DFT results

[r2SCAN+rVV10] MgF₂ surface with (110) orientation, reaction Mg(OiPr)* + F* + iPrOH(g) → Mg(OiPr)2* + HF(g) at a top Mg atom (originally bonded to 5 F), surface area of 1.58 nm² per cell (remark: not checked against measurements; a state may be metastable): reaction energy of ligand uptake = 1.23 eV
[DD-RSH-CAM] hexagonal cadmium(II) selenide, substitutional iodine on the selenium site (remark: this method missed its lab check): highest stable charge state = 1 e, minimum stable charge state = 0.00 e
[HSE06 ΔSCF on r2SCAN+rVV10 geometries] surface-hydroxylated m-HfO₂(001) (7.6 OH_br/nm²), O atom (bonded to H and O; accepting an H bond from O, donating an H bond to O) of intact adsorbed H2O2, at a coverage of 0.95/nm² (remark: not checked against measurements; less sure, as electrons probably drifted into a level that the hole pulls down): O 1s core-electron binding energy shift (ΔCEBE) from the O with bonded neighbours H and O in H₂O₂ vapour = -2.15 eV
[harmonic transition-state theory on optB88-vdW//rev-vdW-DF2] reaction (CH3)2NNH2* → N(CH3)2* + NH2* on Ir(111) precovered with 2.5 Me-amd per nm², 1.61 nm² cell, Me-amd: N,N'-dimethylacetamidinate (remark: the same calculation in rev-vdW-DF2 missed its lab check on clean surfaces' barriers; any barrier to entering the layer is left out; may be too fast, as any rise to the separated fragments isn't counted): log10 of the reactive sticking coefficient at 300 °C, neglecting site blocking by the layer = 0.0